DFT results

At the PBEsol ΔSCF on HSE06 geometries level, an O atom (bonded to 2 Si at 1.64 to 1.66 Å with an angle of 131°; 5.0 Å from the defect's centre; 1.5 Å into the amorphous SiO2 from the interface) at interstitial H (charge +1; 0.3 Å into the β-Ga2O3 from the interface) in a stack of amorphous SiO2 layer on beta-Ga2O3(-201) (remark: atoms' shifts narrowly missed their lab check; one small model of the interface; a lower structure may be missing) shows an O 1s core-level shift relative to the same atom in the defect-free structure of 0.26 eV, an initial-state component of the O 1s CLS vs. the same atom in the defect-free cell of 0.28 eV and a ΔE_B^final(O 1s), screening term only, vs. the same atom without the defect of -0.02 eV.
According to harmonic transition-state theory on optB88-vdW//rev-vdW-DF2, the reaction AlH(N(CH3)3)* → Al(N(CH3)3)* + H* on Al-terminated D023-ZrAl3(110) (remark: the same calculation in rev-vdW-DF2 missed its lab check on barriers) has a log10(k_f/s⁻¹) at 200 °C of 9.2, a log10(k_f/s⁻¹) at 300 °C of 9.9, a log10(k_f/s⁻¹) at 400 °C of 10.4 and a log10(k_rev/s⁻¹) at 300 °C, per site at unit coverages of 10.2.
According to r2SCAN meta-GGA, rhenium diffusion via vacancies in Al3Sc (No. 221) (substitutional on the Al site, paired with V_Al) (remark: not checked against measurements; activation energies built on it missed their lab check) has a 3D migration barrier of 2.55 eV and a highest saddle-point energy for solute jumps, relative to the most stable solute–vacancy pair of 2.55 eV.
At the r2SCAN+rVV10 level, the reaction NH3(g) + Cl* → NH2* + HCl(g) (exchange with a surface group; the molecule's H atom bonds to the surface group's Cl atom, and the rest of the molecule stays on the surface) at a surface In atom on otherwise clean InN(10-10) (a neighbouring N bears H, 1.61 nm² cell) (remark: the saddle covers only part of the step; the saddle may be that of another motion) shows a zero-point energy correction to the activation energy from the adsorbed state of -0.06 eV and a ΔZPE of the transition state relative to the separated reactants of 0.06 eV.
At the r2SCAN meta-GGA level, a Ga atom (bonded to 4 O; 3.56 Å from the defect) at an O vacancy (charge +2; the missing O was bonded to 3 In and 1 Ga; nearest metals In at 2.3 Å, In at 2.3 Å, Ga at 2.5 Å, In at 2.9 Å and Ga at 3.6 Å) in amorphous In-Ga oxide (In:Ga = 1:2) (remark: not checked against measurements; a learned potential made the glass; includes a lasting rearrangement of the glass; without the cell's charged background, about 0.2 eV higher per unit of positive charge; with the core hole its sign may differ) shows a Ga 1s binding energy shift without final-state effects, relative to the Ga average in the defect-free film of -0.03 eV and an initial-state chemical shift of the Ga 1s XPS binding energy from the same atom's defect-free value of 0.15 eV.
According to HSE06 on r2SCAN geometries, an O atom (bonded to 2 In, 1 Ga and 1 Zn; 2.82 Å from the defect) at an O vacancy holding one H (charge +1; as H on metal; the missing O was bonded to 2 In and 2 Ga; nearest metals In at 2.1 Å, Ga at 2.2 Å, Ga at 2.4 Å, In at 2.5 Å and Zn at 2.9 Å) in amorphous In-Ga-Zn oxide (In:Ga:Zn = 2:3:1) (remark: such values missed their lab check; a learned potential made the glass) has a ¹⁷O quadrupolar coupling constant C_Q of 2.90 MHz.
According to HSE06 hybrid DFT, the fluorine–gallium complex (F(O)–Ga(Al)) in α-Al2O3 (charge 0, spin 1/2, about C1 symmetry, nucleus: O with 3 Al at 1.82 to 1.94 Å and 1 Ga at 2.21 Å, 2.21 Å from the atom with the most spin) (remark: this charge is never the stable one) has an a_iso(¹⁷O) of -56.8 MHz, an anisotropic part b of the ¹⁷O hyperfine interaction (A∥ = a_iso + 2b) of -8.13 MHz, a ¹⁷O quadrupolar coupling constant C_Q of 2.52 MHz, an EFG asymmetry (V_xx − V_yy)/V_zz of 0.63, a net spin within the atom's Voronoi cell of 0.054 electrons and an atomic s spin population ρ_s (PAW sphere) of 0.006 electrons.
According to PBEsol at r2SCAN's lattice, interstitial H next to interstitial H in wurtzite BeO (P63mc) (charge 0, C3v symmetry, local vibrational mode: the 3rd highest of 3, mainly a rattling of the whole H2 molecule) has an ω_harm of 1165 cm-1.
At the r2SCAN meta-GGA level, an O atom (bonded to 1 In and 3 Zn; 2.74 Å from the defect) at interstitial H (charge -1; as a hydroxyl; nearest metals Zn at 2.3 Å, Zn at 2.3 Å, Zn at 2.5 Å, Zn at 2.5 Å and In at 2.6 Å) in amorphous indium zinc oxide with an atomic In:Zn ratio of 1:5 (remark: not checked against measurements; a learned potential made the glass; it may ionize in a larger cell; metals trap two of the electrons, and in HSE06 such forms are almost never as stable as charge +1; without the cell's charged background, about 0.2 eV higher per unit of positive charge; with the core hole its sign may differ) shows an O 1s binding energy shift without final-state effects, relative to the O average in the defect-free film of -0.09 eV and an initial-state chemical shift of the O 1s XPS binding energy from the same atom's defect-free value of -0.15 eV.
At the rev-vdW-DF2 level, the surface-bound Cl atom on a slab of CoAl(110) with Al and Co in the top layer (lowest-energy site at a coverage of 1.5 Cl/nm²) (remark: this method missed its lab check on pure metals) shows an E_ads of Cl vs. HCl(g) − ½ H2(g), negative if exothermic of -1.53 eV.
At the transition-state theory on r2SCAN+rVV10 level, an isolated Ag adatom on monolayer MoS2 under 3% biaxial tensile strain (remark: this method missed its lab check on barriers; only a scale, as the barrier is under 3 kT) shows a jump rate per path along the easiest diffusion direction at 25 °C of 9.6e+10 s⁻¹, a jump rate per path along the easiest diffusion direction at 100 °C of 1.6e+11 s⁻¹, a jump rate per path along the easiest diffusion direction at 250 °C of 3e+11 s⁻¹ and a jump rate per path along the easiest diffusion direction at 400 °C of 4.3e+11 s⁻¹.
According to rev-vdW-DF2, the band of the rock of CH3 bonded to Si (mixed with the antisymmetric Si-C stretch of CH3 bonded to Si; the lower in wavenumber of 2 such; 2 modes per cell) at the reacting site after the step O-H* + SiMe3(NMe2) → O-SiMe3* + HNMe2 on hydroxylated (-111)-oriented monoclinic ZrO2 surface with 4.5 × 10¹⁴ bridging OH/cm² (slab model with a cell area of 1.3 nm²) (remark: not checked against measurements; the product may have lower forms) has a per-cell infrared absorption intensity for light polarized normal to the surface of 0.0 km/mol.
According to HSE06 hybrid DFT, the aluminum–hydrogen complex (Al(Si)–H(i)) in zircon-type ZrSiO4 (charge +1, spin 1/2, about C1 symmetry, nucleus: O with 1 Al at 1.81 Å and 2 Zr at 2.23 to 2.34 Å, with the most spin) has an a_iso(¹⁷O) of -48.4 MHz, an anisotropic part b of the ¹⁷O hyperfine interaction (A∥ = a_iso + 2b) of -125 MHz, a ¹⁷O quadrupolar coupling constant C_Q of -14.5 MHz, an EFG asymmetry (V_xx − V_yy)/V_zz of 0.17, a net spin within the atom's Voronoi cell of 0.841 electrons and an atomic s spin population ρ_s (PAW sphere) of 0.012 electrons.
At the r2SCAN meta-GGA level, Ti_i in a-SiCN:H ([H] = 21 at.%) (charge state q = +3, lowest-energy site per supercell, averaged over supercells) (remark: this method missed its lab check; the glass is a bond-switching model; the guest binds to a flaw of the glass in some cells) shows a distance from Ti to its nearest neighbor of 1.92 Å.
According to r2SCAN-D4/SMD//B3LYP-D4 with no outer waters, the aqueous conversion of [Hg(C3H3O4)(H2O)4]⁺ (distorted trigonal bipyramidal, singlet, ligand bound by 1 carboxyl O, protonated at carboxyl O) to [Hg(C3H3O4)(H2O)3]⁺ (tetrahedral, singlet, ligand bound by 1 carboxyl O, protonated at carboxyl O) (balanced by liquid water; ligand, in any protonation state: malonate) (remark: not checked against measurements) has a ΔG° at 25 °C of 5.3 kJ/mol.
According to r2SCAN on r2SCAN+rVV10 geometries, an N atom (bonded to 2 C and Si, and to Si of the surface) of intact adsorbed SiH3(NMe2) on CoSi2(111) (bare, Si-Co-Si termination) (adsorbate coverage of 0.91 per nm²) (remark: at best metastable, as a reacted form is lower) has a ground-state Bader charge of N of -1.61 e, a N Bader charge (core-hole state, incl. hole charge) of -1.39 e and a Bader electrons gained by the adsorbate upon core-hole creation (overestimates the charge transfer) of 0.38.